| formula | symmetry | theory | formation energy per atom [eV/atom] |
|---|---|---|---|
| AlCuOTe | P4/nmm, tetragonal | r2SCAN meta-GGA | -1.10 |
| Fe6Ge6Re | P6/mmm, hexagonal | GGA-PBEsol | -0.07 |